Simulation summary

Compound & System & Functional & Remark & Mean static electronic polarizability [Å³] \\
\hline
gaseous Pd(acac)2 & name: bis(acetylacetonato)palladium & ωB97M-V without VV10//ωB97X-D3(BJ) & not checked against measurements & 26.9 \\
gaseous Hf(NMe2)(OMe) & name: (dimethylamido)(methoxo)hafnium & ωB97M-V without VV10//ωB97X-D3(BJ) & not checked against measurements & 19.4 \\
gaseous Co(OH) & name: hydroxocobalt & ωB97M-V without VV10//ωB97X-D3(BJ) & not checked against measurements; spin-contaminated & 7.51 \\
gaseous Si(vinyl)F3 & name: trifluoro(vinyl)silane & ωB97M-V without VV10//ωB97X-D3(BJ) & not checked against measurements & 6.94 \\
gaseous In(hfac) & name: (hexafluoroacetylacetonato)indium & ωB97M-V without VV10//ωB97X-D3(BJ) & not checked against measurements & 17.2 \\
gaseous In(iPr)3 & name: triisopropylindium & ωB97M-V without VV10//ωB97X-D3(BJ) & not checked against measurements & 22.7 \\
gaseous RuO(OH)2 & name: dihydroxooxoruthenium & ωB97M-V without VV10//ωB97X-D3(BJ) & not checked against measurements; a ground state's spin is unsure & 7.26 \\
gaseous ZrCl2(NMe2) & name: dichloro(dimethylamido)zirconium & ωB97M-V without VV10//ωB97X-D3(BJ) & not checked against measurements & 16.5 \\
gaseous P(vinyl)2 & name: divinylphosphorus & ωB97M-V without VV10//ωB97X-D3(BJ) & not checked against measurements & 12.9 \\
gaseous Si(NCO) & name: (isocyanato)silicon & ωB97M-V without VV10//ωB97X-D3(BJ) & not checked against measurements & 9.06 \\
gaseous InMePh & name: methyl(phenyl)indium & ωB97M-V without VV10//ωB97X-D3(BJ) & not checked against measurements & 19.9 \\
gaseous SnFI & name: fluoroiodotin & ωB97M-V without VV10//ωB97X-D3(BJ) & not checked against measurements & 11.5 \\
gaseous CoClBr & name: bromochlorocobalt & ωB97M-V without VV10//ωB97X-D3(BJ) & not checked against measurements & 9.48 \\
gaseous AuCl(CNMe) & name: chloro(methyl isocyanide)gold & ωB97M-V without VV10//ωB97X-D3(BJ) & not checked against measurements & 12.2 \\
gaseous InMe(NEtMe) & name: (ethylmethylamido)(methyl)indium & ωB97M-V without VV10//ωB97X-D3(BJ) & not checked against measurements & 16.3 \\
gaseous CoF(CO) & name: carbonylfluorocobalt & ωB97M-V without VV10//ωB97X-D3(BJ) & not checked against measurements & 6.24 \\
gaseous CF3OO & name: trifluoromethylperoxyl radical & ωB97M-V without VV10//ωB97X-D3(BJ) & not checked against measurements & 4.05 \\
gaseous RhCp(PF3) & name: (cyclopentadienyl)(trifluorophosphine)rhodium & ωB97M-V without VV10//ωB97X-D3(BJ) & not checked against measurements; a ground state's spin is unsure & 16.8 \\
gaseous ZrBr2 & name: zirconium dibromide & ωB97M-V without VV10//ωB97X-D3(BJ) & not checked against measurements & 15.8 \\
gaseous CoF(CO)3 & name: tricarbonylfluorocobalt & ωB97M-V without VV10//ωB97X-D3(BJ) & not checked against measurements; a ground state's spin is unsure & 10.5 \\
gaseous TeH(NCO) & name: hydrido(isocyanato)tellurium & ωB97M-V without VV10//ωB97X-D3(BJ) & not checked against measurements & 9.22 \\
gaseous MoCl4I & name: tetrachloroiodomolybdenum & ωB97M-V without VV10//ωB97X-D3(BJ) & not checked against measurements & 21.8 \\
gaseous RhF2(OH) & name: difluoro(hydroxo)rhodium & ωB97M-V without VV10//ωB97X-D3(BJ) & not checked against measurements & 6.14 \\
gaseous Ti(C5Me5)(OMe) & name: methoxo(pentamethylcyclopentadienyl)titanium & ωB97M-V without VV10//ωB97X-D3(BJ) & not checked against measurements & 25.7 \\